First-principles data

## RhPtBe2 (Fm-3m)
r2SCAN results
E_form: -0.80 eV atom⁻¹